orthorhombic AlY₃C₃ (Pmma), O substituting for C (OC) (next to 1 Al), site fraction 1/12
functional: MACE-MPA-0 (machine-learned potential)
substitutional energy: -4.32 eV

orthorhombic Cu₆Co₃TiZr₂ (Fmmm)
functional: PBEsol
calculated band-gap energy: 0.00 eV

AgCl, (001) film, thickness ≈ 8 Å, Na substituted for the outermost Ag
functional: HSE06
calculated minimum direct band gap: 5.166 eV

hexagonal AuAgBa₂Sb₂ (P6̄m2), Si substituting for Sb (SiSb) (next to 3 Ag), site fraction 1/8
functional: r2SCAN+SOC
substitutional energy: 1.74 eV

monoclinic Bi₂Ag₂RbCs₃ (Pm)
functional: HSE12
calculated largest gap near EF: 1.539 eV
calculated HOMO-LUMO energy gap ΔEHL: 1.539 eV

orthorhombic MgTe₂ (010) (Pnnm), 17.6 Å thick film
functional: TASK
conduction band minimum below the vacuum level: 3.50 eV

MgCo2P2 (I4/mmm), Fe substituting for Co, 1 in 10
functional: r2SCAN+rVV10
substitutional energy: 0.25 eV

Pd2Al (Pnma)
functional: rev-vdW-DF2
near-Fermi-level density of states (DOS, window half-width ≈ 0.4 eV): 0.367 states/eV per atom

InAs (P42/mnm), (001) surface, 4.3 Å film
functional: r²SCAN
ionization energy: 5.59 eV
experiment: InAs (F-43m): ionisation energy 5.3 eV (photoemission threshold)

U3Pd3Sb4 (I-43d), As substituting for Sb, 1 in 16
functional: rVV10
total magnetization of the cell: 24 μB
largest on-site spin moment: 1.925 μB

In2Al2NP3 (Pmm2), Ge substituting for P (site 1 of 2), 1 in 12
functional: SevenNet-0 (machine-learned potential)
substitutional energy: 0.90 eV

rhombohedral Al₂Cr₂V₃ (101̄1) (R3̄m), 14.3 Å thick film
functional: r²SCAN
remark: doubtful
average nearest-neighbor distance ⟨dNN⟩: 2.523 Å
extent of the slab's atomic coordinates along the surface normal: 13.68 Å
min. internuclear distance: 2.435 Å

MoWNbTa, (110) film, thickness ≈ 9 Å, Ru substituted for the outermost Mo
functional: optPBE-vdW
near-Fermi-level density of states (DOS, window half-width ≈ 0.2 eV): 0.827 states/eV per atom

monoclinic MnGeCl₄ (C2/m), neutral Cu at an interstitial site (Cuᵢ), calculated in a cell of 36 atoms
functional: HSE06
calculated largest gap near EF: 2.960 eV
calculated HOMO-LUMO energy gap ΔEHL: 0.303 eV
total magnetization of the cell: 29 μB
largest on-site spin moment: 4.593 μB

D019 Ir₃Mo, La substituting for Mo (LaMo), site fraction 1/6
functional: r²SCAN
remark: doubtful
substitutional energy: 1.72 eV

orthorhombic CaZrO3 (Pnma), Gd substituting for Ca, 1 in 8
functional: HSE06
calculated largest gap near EF: 5.457 eV
calculated HOMO-LUMO energy gap ΔEHL: 0.000 eV

tetragonal Ga₃VTi₄ (I4/mcm)
functional: PBEsol
remark: without LO-TO splitting
highest phonon wavenumber at q = 0 (without LO–TO splitting): 317 cm⁻¹

CdSc2In (C2/m)
functional: PBEsol
bulk modulus B0: 76 GPa

tetragonal Ca₄GeS₅ (I4)
functional: PBEsol
lowest photon energy hν with α ≥ 10 μm⁻¹: 2.227 eV
reflectivity at 589 nm: 29.25 %
n at 589 nm: 3.355
589 nm extinction coefficient: 0.052
n at 193 nm: 1.867
193 nm extinction coefficient: 1.616

triclinic Sn₅Ge₂Si₅ (P1), neutral Si vacancy (VSi) (next to 2 Ge, 1 Si and 1 Sn), 24-atom supercell, referenced to the pure elements
functional: AM05
remark: doubtful: it includes the strain energy of another functional's geometry
E_f: 1.05 eV

monoclinic Sn₂TaZrSe₈ (P2/m), neutral Se vacancy (VSe) (next to 2 Sn and 1 Ta), calculated in a cell of 36 atoms
functional: HSE06+D3(BJ)
near-Fermi-level density of states (DOS, window half-width ≈ 0.4 eV): 0.117 states/eV per atom

hexagonal In₂Ag₃La (101̄0) (P6₃/mmc), 8.3 Å thick film
functional: PBEsol
remark: doubtful
near-Fermi-level density of states (DOS, window half-width ≈ 0.2 eV): 0.524 states/eV per atom

β-AlLiH₄ (001), 10.4 Å thick film
functional: r²SCAN
ionization energy: 6.89 eV

triclinic Ga₅In₃Se₄S₄ (P1)
functional: r2SCAN+D3(BJ)
unit cell dimension a: 3.771 Å
b lattice parameter: 6.555 Å
c-axis length: 16.53 Å